{"compound": "rearranged form of amorphous Si3N4 with NH2 and NH", "system": "recoil ejection of NH from the surface, kick along the outward normal to the group NH as a whole, which has 2 N-Si bonds to the surface and whose N lies 2.12 Å below the highest atom, 1.16 nm² cell at 0 K, one trajectory after a recoil of 10.53 eV", "method": "r2SCAN molecular dynamics", "remark": "a learned potential made the glass", "kinetic energy of the NH centre-of-mass motion normal to the surface after 57.8 fs [eV]": 1.05, "kinetic energy of the NH centre-of-mass motion normal to the surface after 72.8 fs [eV]": 0.91, "kinetic energy of the NH centre-of-mass motion normal to the surface after 87.8 fs [eV]": 0.83}